According to HSE06, Co$_\text{Al}$ in cubic In$_{3}$AlAs$_{4}$ (space group P$\bar{4}$3m, cubic) (ordered alloy) (remark: a further charge may be stable; this method missed its lab check) has a most positive thermodynamically stable charge state of 0.00 e and a lowest stable charge state of -1 e.
According to DD-RSH-CAM, Li$_\text{Si}$ in zinc blende GeSi (remark: a further charge may be stable; a charge may not be stable) has a most positive thermodynamically stable charge state of 1 e.
According to r2SCAN with HSE06 band edges, Ar$_\text{i}$ in rutile (TiO$_{2}$) (remark: the carriers may be the host's own; a lower state may be missing; the guest may have taken a host atom's site) has a most positive thermodynamically stable charge state of 2 e.
At the HSE06 level, Na$_\text{In}$ in InN (remark: a further charge may be stable; this method missed its lab check) shows a most positive thermodynamically stable charge state of 0.00 e and a lowest stable charge state of -1 e.
At the r2SCAN with HSE06 band edges level, C$_\text{N}$ in sinoite (Si$_{2}$ON$_{2}$) (remark: the carriers may be the host's own; a charge may not be stable; this method missed its lab check) shows a most positive thermodynamically stable charge state of 1 e.
According to HSE06, Na$_\text{i}$ in monoclinic YAl$_{3}$N$_{4}$ (space group Cm, monoclinic) (ordered alloy) (remark: a lower state may be missing; a further charge may be stable; this method missed its lab check) has a most positive thermodynamically stable charge state of 1 e and a lowest stable charge state of 0.00 e.
According to r2SCAN+rVV10 with HSE06 band edges, Fe$_\text{Al}$ in AlSb (remark: this method missed its lab check) has a most positive thermodynamically stable charge state of 0.00 e.
According to HSE06, P on O's site in α-Ga2O3 (space group R-3c) (remark: not checked against measurements) has a most positive thermodynamically stable charge state of 7 e and a lowest stable charge state of -1 e.